Task: estimate the PET-OMat-S (machine-learned potential) result for Cs2SnGeCl6 [P4/mmm].
Answer: formation energy -1.56 eV/atom

Task: estimate the r2SCAN meta-GGA result for Pb₃Se₂Te [Immm, #71].
Answer: volume 31.3 Å³/atom

Q: What does r2SCAN meta-GGA give for the (100) surface of TiTaSiGe [Pmmn] (5.4 Å film) (remark: doubtful: it includes the strain energy of another functional's geometry)?
A: The surface energy is 2.02 J/m2.

Q: What does DFT-LDA give for a 2D sheet of ScSbS₂Te (remark: doubtful)?
A: The ionization energy is 6.36 eV.

Q: What does PBE+D3(BJ) give for a neutral interstitial hydrogen atom (Hᵢ) in WMo₃S₇Te [P3m1, #156] (36-atom cell, from the pure elements)?
A: The formation energy is 0.70 eV.

Q: What does DFT (PBEsol) give for a (010)-oriented AgGaAsBr surface [Cc, #9] (4.2 Å film)?
A: The surface energy is 0.19 J/m2.

Q: What does DFT (PBEsol) give for the (100) surface of HfSiO [P4/nmm] (8.2 Å film)?
A: The mean distance to the nearest neighbour is 2.222 Å, the distance between the film's outermost nuclei is 7.247 Å and the shortest distance between two atoms is 2.030 Å.

Q: What does DFT (PBE) give for a (0001)-oriented rhombohedral Ni₃S₂ surface (9.3 Å film)?
A: The work function is 5.25 eV.

Task: estimate the MS2 result for chlorine substituting for oxygen (Cl_{O}) (site 2 of 2) in GaAlO₃ [R3, #146] (1 in 24) (remark: doubtful: it includes the strain energy of another functional's geometry).
Answer: substitution energy 6.05 eV

Q: What does PET-OMAD-S (machine-learned potential) give for the (10-10) surface of δ-AuSn [P63/mmc] (11.5 Å film)?
A: The surface energy is 0.67 J/m2.

Task: estimate the PBE+D3(BJ) result for SnSiO₄ [C2, #5].
Answer: mean electron effective mass 0.62 m_e

Q: What does vdW-DF-cx give for a (0001)-oriented TaGe₂ surface [P6₂22, #180] (6.8 Å film)?
A: The density of states within about 0.2 eV of the Fermi level is 0.663 states/eV per atom.